HSE06 + spin-orbit coupling predicts that In$_{0.25}$Ga$_{0.75}$As$_{0.0625}$Sb$_{0.9375}$/In$_{0.5625}$Al$_{0.4375}$As (substrate: GaSb(001)) has a conduction band offset E$_c$(In$_{0.5625}$Al$_{0.4375}$As) − E$_c$(In$_{0.25}$Ga$_{0.75}$As$_{0.0625}$Sb$_{0.9375}$) of -0.193 eV, a valence band offset E$_v$(In$_{0.25}$Ga$_{0.75}$As$_{0.0625}$Sb$_{0.9375}$) − E$_v$(In$_{0.5625}$Al$_{0.4375}$As) of 0.735 eV, a computed band gap E$_g$ of In$_{0.25}$Ga$_{0.75}$As$_{0.0625}$Sb$_{0.9375}$ of 0.345 eV and a computed band gap E$_g$ of In$_{0.5625}$Al$_{0.4375}$As of 0.887 eV.
HSE06 + spin-orbit coupling predicts that GaN/In$_{0.125}$Al$_{0.6875}$Ga$_{0.1875}$N (substrate: GaN(0001)) has a conduction band offset E$_c$(In$_{0.125}$Al$_{0.6875}$Ga$_{0.1875}$N) − E$_c$(GaN) of 0.334 eV and a computed band gap E$_g$ of GaN of 3.22 eV.
HSE06 + spin-orbit coupling gives GaAs/Hg$_{0.25}$Zn$_{0.75}$S$_{0.4375}$Te$_{0.5625}$ (substrate: GaAs$_{0.75}$Sb$_{0.25}$(110)) (remark: this method failed a lab check: barrier for electrons) a conduction band offset E$_c$(Hg$_{0.25}$Zn$_{0.75}$S$_{0.4375}$Te$_{0.5625}$) − E$_c$(GaAs) of 0.206 eV.
HSE06 + spin-orbit coupling gives CdSe/In0.5Al0.5As on CdS0.5625Se0.4375(110) (remark: this method failed a lab check: barrier for electrons) a conduction band offset E$_c$(In$_{0.5}$Al$_{0.5}$As) − E$_c$(CdSe) of 0.417 eV.
HSE06 + spin-orbit coupling predicts that In$_{0.875}$Ga$_{0.125}$As/Al$_{0.5}$Ga$_{0.5}$As$_{0.75}$Sb$_{0.25}$ (substrate: In$_{0.375}$Al$_{0.625}$As(001)) has a conduction band offset E$_c$(Al$_{0.5}$Ga$_{0.5}$As$_{0.75}$Sb$_{0.25}$) − E$_c$(In$_{0.875}$Ga$_{0.125}$As) of 0.994 eV, a valence band offset E$_v$(In$_{0.875}$Ga$_{0.125}$As) − E$_v$(Al$_{0.5}$Ga$_{0.5}$As$_{0.75}$Sb$_{0.25}$) of 0.119 eV, a computed band gap E$_g$ of In$_{0.875}$Ga$_{0.125}$As of 0.376 eV and a computed band gap E$_g$ of Al$_{0.5}$Ga$_{0.5}$As$_{0.75}$Sb$_{0.25}$ of 1.49 eV.
HSE06 + spin-orbit coupling predicts that Hg$_{0.4375}$Mg$_{0.5625}$Se/Hg$_{0.4375}$Zn$_{0.5625}$Te (substrate: ZnTe(001)) has a conduction band offset E$_c$(Hg$_{0.4375}$Zn$_{0.5625}$Te) − E$_c$(Hg$_{0.4375}$Mg$_{0.5625}$Se) of 0.451 eV, a valence band offset E$_v$(Hg$_{0.4375}$Mg$_{0.5625}$Se) − E$_v$(Hg$_{0.4375}$Zn$_{0.5625}$Te) of -1.16 eV, a computed band gap E$_g$ of Hg$_{0.4375}$Mg$_{0.5625}$Se of 1.54 eV and a computed band gap E$_g$ of Hg$_{0.4375}$Zn$_{0.5625}$Te of 0.831 eV.
HSE06 + spin-orbit coupling gives In0.125Al0.125Ga0.75As/In0.4375Al0.5625P on GaAs(001) a conduction band offset E$_c$(In$_{0.4375}$Al$_{0.5625}$P) − E$_c$(In$_{0.125}$Al$_{0.125}$Ga$_{0.75}$As) of 0.107 eV, a valence band offset E$_v$(In$_{0.125}$Al$_{0.125}$Ga$_{0.75}$As) − E$_v$(In$_{0.4375}$Al$_{0.5625}$P) of 0.789 eV, a computed band gap E$_g$ of In$_{0.125}$Al$_{0.125}$Ga$_{0.75}$As of 1.28 eV and a computed band gap E$_g$ of In$_{0.4375}$Al$_{0.5625}$P of 2.18 eV.
a dielectric-dependent hybrid + spin-orbit coupling predicts that β-Al$_{0.5}$In$_{0.5}$GaO$_3$/β-AlIn$_{0.5}$Ga$_{0.5}$O$_3$ (substrate: β-Ga$_2$O$_3$(001)) has a conduction band offset E$_c$(β-AlIn$_{0.5}$Ga$_{0.5}$O$_3$) − E$_c$(β-Al$_{0.5}$In$_{0.5}$GaO$_3$) of 0.172 eV, a computed band gap E$_g$ of β-Al$_{0.5}$In$_{0.5}$GaO$_3$ of 4.81 eV and a computed band gap E$_g$ of β-AlIn$_{0.5}$Ga$_{0.5}$O$_3$ of 5.14 eV.
HSE06 + spin-orbit coupling predicts that Zn$_{0.5}$Cd$_{0.5}$Se/MgS$_{0.4375}$Se$_{0.5625}$ (substrate: Zn$_{0.625}$Cd$_{0.375}$Se(001)) has a conduction band offset E$_c$(MgS$_{0.4375}$Se$_{0.5625}$) − E$_c$(Zn$_{0.5}$Cd$_{0.5}$Se) of 0.978 eV, a valence band offset E$_v$(Zn$_{0.5}$Cd$_{0.5}$Se) − E$_v$(MgS$_{0.4375}$Se$_{0.5625}$) of 1.06 eV, a computed band gap E$_g$ of Zn$_{0.5}$Cd$_{0.5}$Se of 1.74 eV and a computed band gap E$_g$ of MgS$_{0.4375}$Se$_{0.5625}$ of 3.79 eV.
HSE06 + spin-orbit coupling predicts that In$_{0.8125}$Ga$_{0.1875}$As/In$_{0.5}$Al$_{0.375}$Ga$_{0.125}$As$_{0.875}$P$_{0.125}$ (substrate: InP(001)) has a conduction band offset E$_c$(In$_{0.5}$Al$_{0.375}$Ga$_{0.125}$As$_{0.875}$P$_{0.125}$) − E$_c$(In$_{0.8125}$Ga$_{0.1875}$As) of 0.533 eV, a valence band offset E$_v$(In$_{0.8125}$Ga$_{0.1875}$As) − E$_v$(In$_{0.5}$Al$_{0.375}$Ga$_{0.125}$As$_{0.875}$P$_{0.125}$) of 0.310 eV, a computed band gap E$_g$ of In$_{0.8125}$Ga$_{0.1875}$As of 0.421 eV and a computed band gap E$_g$ of In$_{0.5}$Al$_{0.375}$Ga$_{0.125}$As$_{0.875}$P$_{0.125}$ of 1.27 eV.
HSE06 + spin-orbit coupling gives GaAs$_{0.0625}$Sb$_{0.9375}$/AlAs$_{0.625}$Sb$_{0.375}$ (substrate: AlAs$_{0.375}$Sb$_{0.625}$(001)) a conduction band offset E$_c$(AlAs$_{0.625}$Sb$_{0.375}$) − E$_c$(GaAs$_{0.0625}$Sb$_{0.9375}$) of -0.0125 eV, a valence band offset E$_v$(GaAs$_{0.0625}$Sb$_{0.9375}$) − E$_v$(AlAs$_{0.625}$Sb$_{0.375}$) of 0.785 eV, a computed band gap E$_g$ of GaAs$_{0.0625}$Sb$_{0.9375}$ of 0.638 eV and a computed band gap E$_g$ of AlAs$_{0.625}$Sb$_{0.375}$ of 1.41 eV.
HSE06 + spin-orbit coupling predicts that InAs/AlAs0.75Sb0.25 on In0.75Al0.25As(001) has a conduction band offset E$_c$(AlAs$_{0.75}$Sb$_{0.25}$) − E$_c$(InAs) of 0.887 eV, a valence band offset E$_v$(InAs) − E$_v$(AlAs$_{0.75}$Sb$_{0.25}$) of 0.164 eV, a computed band gap E$_g$ of InAs of 0.316 eV and a computed band gap E$_g$ of AlAs$_{0.75}$Sb$_{0.25}$ of 1.37 eV.